Computed values

Formula & Theory & Remark & Vertical position of Ir above the clean surface's outermost atoms [angstrom] & Ir displacement from the ideal lattice site [angstrom] & Distance from the iridium atom to its nearest aluminum neighbor [angstrom] & Distance from the iridium atom to its nearest rhodium neighbor [angstrom] & net Bader charge of Ir [e] & Maximum host-atom displacement Δr$_{max}$ [angstrom] \\
\hline
RhAl(110) slab with one Ir atom substituted at the Rh site 4.3 Å below its Al/Rh-terminated surface & rev-vdW-DF2 & run without spin, though it may be magnetic & -4.33 & 0.00 & 2.59 & 2.97 & -2.44 & 0.01 \\